Simulation summary

r2SCAN ΔSCF on r2SCAN+rVV10 geometries run on bare monoclinic HfO2(-111), surface Hf atom (bonded to 6 O, and to N of the adsorbate; 1.2 Å below the adsorbate-free surface's top heavy atom) beside reacted SiMe3(NHSiMe3) (split into C3H9Si (on O) and C3H10NSi (on Hf)), coverage 0.76 per nm² (remark: its lab check passed, but had no case like this; its calibration, in a metal, may not carry over; other products may be lower; less sure for a transition metal in a compound) finished: core-level Hf 4f7/2 binding energy (from the vacuum level of the adsorbate-free surface, calibrated to one measured line) = 21.25 eV
HSE06 ΔSCF on r2SCAN+rVV10 geometries run on α-cristobalite SiO2(101) surface with 4.9 single silanol groups per nm², Hf atom (in C7H12HfN; bonded to H, N and 5 C, and to O of the surface) of the adsorbed product of the step O-Hf(C5H5)(NMe2)2* + H2 → O-HfH(C5H5)(NMe2)* + HNMe2 (earlier: HfCp(NMe2)3 binds at O-H and loses NMe2 as HNMe2), coverage 0.61 × 10¹⁴ cm⁻² (remark: its lab check passed, but had no case like this; its calibration, in a metal, may not carry over; the product may have lower forms; less sure for a transition metal in a compound) finished: core-level Hf 4f7/2 binding energy (from the vacuum level of the adsorbate-free surface, calibrated to one measured line) = 21.47 eV